| compound | symmetry | method | result |
|---|---|---|---|
| Pt₂VGa | P4/mmm | r²SCAN with spin–orbit coupling | orbital moment μL of Ga for spins parallel to the c axis -0.002 μ_B; local orbital moment on Ga for spin quantisation along the a axis -0.003 μ_B |
| MnRh₄Sn₂ | R3̄m | r²SCAN with spin–orbit coupling | orbital moment μL of Mn for spins parallel to the c axis 0.022 μ_B; local orbital moment on Mn for spin quantisation along the a axis 0.023 μ_B |
| SrCo2In5 | Immm | r²SCAN with spin–orbit coupling | Co orbital moment for magnetization along [0 1 3̄] 0.099 μ_B |
| AcFeTeO₆ | P3̄1c | r²SCAN with spin–orbit coupling | Fe orbital moment for magnetization along [104] 0.014 μ_B; orbital magnetic moment of iron with spins along [1 0 −0.06] 0.014 μ_B |
| CaMnCl₆ | C2 | r²SCAN with spin–orbit coupling | orbital magnetic moment of manganese with spins along [0.59 0 1] 0.002 μ_B; Mn orbital moment for magnetization along the b axis 0.003 μ_B |
| TlFeS₂ | C2/m | r²SCAN with spin–orbit coupling | orbital moment μL of Fe for spins parallel to the c axis 0.038 μ_B; orbital magnetic moment of iron with spins along [1 0 0.82] 0.035 μ_B |
| LaMnGa3 | I-4m2 | r²SCAN with spin–orbit coupling | orbital moment μL of Mn for spins parallel to the c axis 0.010 μ_B; local orbital moment on Mn for spin quantisation along the a axis 0.007 μ_B |
| samsonite (Ag₄MnSb₂S₆) | - | r²SCAN with spin–orbit coupling | Mn orbital moment for magnetization along [401] 0.005 μ_B; Mn orbital moment for magnetization along the b axis 0.005 μ_B |
| Li2CrTiSe4 | P2/m | r²SCAN with spin–orbit coupling | Cr orbital moment for magnetization along [203] 0.003 μ_B; Ti orbital moment for magnetization along [203] -0.024 μ_B; Cr orbital moment for magnetization along the b axis 0.002 μ_B; Ti orbital moment for magnetization along the b axis -0.012 μ_B |
| C14H32Gd2O28 | P-1 | r²SCAN with spin–orbit coupling | orbital magnetic moment of gadolinium with spins along [1 −0.42 0.99] 0.014 μ_B; orbital magnetic moment of gadolinium with spins along [1 0.59 0.07] 0.013 μ_B |
| Fe₂Pd₅Au₂ | C2/m | r²SCAN with spin–orbit coupling | Fe orbital moment for magnetization along the b axis 0.053 μ_B; orbital magnetic moment of iron with spins along [1 0 −0.87] 0.054 μ_B |
| SrMnRuP2 | I-4m2 | r²SCAN with spin–orbit coupling | orbital magnetic moment of manganese with spins along [0.12 0 1] 0.021 μ_B; orbital magnetic moment of ruthenium with spins along [0.12 0 1] 0.001 μ_B; Mn orbital moment for magnetization along the b axis 0.025 μ_B |